According to PBEsol on HSE06 geometries, the Ti_Hf-H_i complex in ordered Hf0.5Zr0.5O2 (space group Pc, #7) (polar orthorhombic phase, Hf and Zr in alternate (001) planes, charge -2, spin 1/2, about C1 symmetry, nucleus: Zr with 7 O at 2.05 to 2.25 Å, 3.42 Å from the atom with the most spin) (remark: not checked against measurements) has a C_Q(⁹¹Zr) of -21.2 MHz.
At the HSE06 hybrid DFT level, the Cl_O-O_i complex in monoclinic zirconia (space group P21/c, #14) (charge -2, spin 1/2, on the O site with 3 Zr at a mean 2.09 Å, about C1 symmetry, nucleus: Zr with 6 O at 2.11 to 2.28 Å and 1 Cl at 2.48 Å, with the most spin) (remark: not checked against measurements) shows a C_Q(⁹¹Zr) of -27.8 MHz and an asymmetry parameter η of 0.77.